Calculated properties

- monoclinic AlGaPAs in Pm, monoclinic: r2SCAN (remark: doubtful: it includes the strain energy of another functional's geometry) energy relative to the composition-weighted average of Al$_{2}$PAs and Ga$_{2}$PAs in their Pmn21 forms 3.072 meV atom⁻¹